| Formula | Space group | System | Theory | Remark | Result |
|---|---|---|---|---|---|
| WAlO₄ | Cmmm | (010) plane strained biaxially by +2.4% | HSE06 hybrid DFT | - | DOS within ~0.2 eV of E_F 0.062 states/eV per atom; ΔE vs. the undeformed cell 21.13 meV atom⁻¹; average of the two in-plane principal stresses (tension taken as positive) 13.53 GPa |
| Ti₃HfCN₃ | P4mm | - | HISS | - | calculated E_g 0.00 eV |
| ScZrRh₆ | P4/mmm | - | PET-OMat-S (machine-learned potential) | without LO-TO splitting | highest phonon wavenumber at q = 0 (without LO–TO splitting) 237 cm⁻¹ |
| RbYS2 | P63/mmc | +2.25% biaxial strain in the (10-10) plane | r2SCAN meta-GGA | - | ΔE vs. the undeformed cell 7.789 meV atom⁻¹; average of the two in-plane principal stresses (tension taken as positive) 1.961 GPa |
| MgSn₃S₂Se₂ | R3m | - | DFT-LDA | - | DOS within ~0.2 eV of E_F 0.036 states/eV per atom |
| NbIrCo | P6₃/mmc | [11-20] axis strained uniaxially by +3.6% | DFT (PBEsol) | - | average volume per atom 13.8 Å³ per atom |
| BaPtSn | P-6m2 | - | DFT-LDA | - | calculated E_g 0.00 eV |
| Al₃PAs₂ | P3m1 | - | DFT (PBEsol) | - | second-order elastic constant C13 41.00 GPa; second-order elastic constant C33 148.6 GPa; second-order elastic constant C44 36.35 GPa; Poisson's ratio (Hill) 0.272; Vickers hardness H_V from an empirical formula 6.237 GPa; speed of sound (longitudinal, polycrystalline) 6.348 km s⁻¹ |
| Ca₂AuCu₃ | Cm | keeping the Ca₂AuZn₃ lattice | DFT (PBEsol) | - | calculated E_g 0.00 eV |
| Ba₃SrAsSe₂I | Pm | - | B3LYP | - | calculated E_g 1.60 eV |
| CoAsO₄ | C2/m | - | DFT-LDA | - | calculated E_g 0.95 eV |
| PbGe₂SeTe₂ | P3m1 | - | rVV10 | - | hole effective mass (harmonic mean over directions) 0.285 m0; G_VRH 19.08 GPa; E_Hill 48.26 GPa; second-order elastic constant C11 76.72 GPa; second-order elastic constant C12 20.39 GPa |
| SrCaAuP | F-43m | - | r2SCAN meta-GGA | - | calculated minimum direct energy gap 1.055 eV |
| Ti₃MoIr₂ | Cmmm | (001) plane strained biaxially by -1% | HISS | - | DOS within ~0.2 eV of E_F 0.130 states/eV per atom; ΔE vs. the undeformed cell 5.310 meV atom⁻¹; average of the two in-plane principal stresses (tension taken as positive) -5.736 GPa |
| Co₃NiSi₈ | Pm-3m | (110) plane strained biaxially by +3% | optB88-vdW | - | average volume per atom 13.4 Å³ per atom |
| Pt8NiAu | P4/m | - | DFT-LDA | doubtful | net magnetic moment μ 0.08 μB per atom |